When monoclinic In₈Al₂As₈BiSb [Pm, no. 6] is calculated with DFT-r2SCAN, the energy of mixing from In4AlAs4Sb and In4AlAs4Bi in the R3m structure is 0.807 meV/atom.